Calculations on Mg replacing Si in β-Si3N4 in P63/m (charge 0, spin 1, about Cs symmetry, nucleus: Si with 4 N at 1.65 to 1.77 Å, 3.56 Å from the atom with the most spin, mean of 2 alike) with DFT-HSE06 (remark: the isotropic part lacks core polarization) yield an isotropic hyperfine constant a(²⁹Si) of 2.57 MHz and an axial spin-dipolar term b of the ²⁹Si A-tensor (A∥ = a_iso + 2b) of -0.19 MHz.
With r2SCAN+rVV10, we obtain for cubic zinc-blende Al0.75Sc0.25N with 8.33% of the cations substituted by Gd (cell and ions relaxed to zero stress, single Al32Sc12Gd4N48 SQS cell) (remark: not checked against measurements) a lattice parameter a of 4.565 Å.
Calculations on In replacing Y in Al5Y3O12 garnet (best-case growth conditions for incorporation, μ_In = -2.98 eV and μ_Y = -8.43 eV with the elemental standard states as zero) with r2SCAN with HSE06 band edges + a polaron self-interaction correction (remark: not checked against measurements) yield a formation energy E_f of the defect with charge +1 for a Fermi level at the top of the valence band of -0.60 eV.
With r2SCAN-D4//ωB97X-D3(BJ), we obtain for the gas-phase ion-pair formation e⁻ + ScI2(OH) → ScI2⁺ + OH⁻ + e⁻ (remark: not checked against measurements) a thermochemical threshold at 0 K of 10.64 eV.
With HSE06-D3(BJ)//r2SCAN+rVV10, we obtain for the reaction C6H6N* + H2O → aniline + OH* at a full inhibitor layer of aniline (bound by aniline + OH* → C6H6N* + H2O; 2.7 per nm²) on amorphous MoO3 slab with a surface OH density of 4.1 per nm², modeling the native oxide on molybdenum (1.46 nm² supercell) (remark: r2SCAN+rVV10 missed its lab check on layers' densities and losses; one patch of a glass that a learned potential made) an overall reaction energy, separated reactants to separated products of 0.27 eV.
Calculations on the gas-phase reaction TeH(NEt2) → TeH(NHEt) + C2H4 with ωB97M-V//PBE0-D3(BJ) (remark: not checked against measurements) yield a reaction enthalpy change, ΔH_rxn (298 K) of 76.5 kJ mol⁻¹, a ΔrG (298 K, 1 bar) of 27 kJ mol⁻¹, a ΔrG (500 K, 1 bar) of -7 kJ mol⁻¹ and a ΔrG (700 K, 1 bar) of -40 kJ mol⁻¹.
Calculations on the 11 O atoms (those within 4 Å of the defect) at an O vacancy (charge +2; the missing O was bonded to 3 In and 1 Zn; nearest metals In at 2.1 Å, Zn at 2.5 Å, In at 2.6 Å, In at 2.6 Å and In at 3.5 Å) in amorphous InZnO_x (In/Zn = 1/1) with DFT-r2SCAN (remark: not checked against measurements; a learned potential made the glass; includes a lasting rearrangement of the glass; without the cell's charged background, about 0.2 eV higher per unit of positive charge) yield an average O 1s XPS binding-energy shift (initial-state approximation, referenced to the same atoms without the defect) of -0.25 eV.
With r2SCAN+rVV10, we obtain for the reaction Ga* + 3 F* + Hhfac(g) → Ga vacancy + GaF2(hfac)(g) + HF(g) at a top Ga atom (originally bonded to 5 F) on GaF3 in the amorphous phase (1.39 nm² surface cell) (remark: this method missed its lab check on which materials etch; one site of one small amorphous model) a ΔE_overall per atom removed of 2.25 eV.